Computed values

Antisite disorder in RuSi (Pm-3m) (long-range order parameter 0.51, where 1 is ordered and 0 random) was studied in DFT-PBEsol (remark: the lattice partly rebuilt itself on relaxing; a cell changed shape, which a film might not allow), where its typical nearest-neighbour Ru–Ru separation equals 2.75 Å, its typical distance d(Ru–Si) to the closest Si atom equals 2.36 Å and its typical nearest-neighbour Si–Si separation equals 2.54 Å.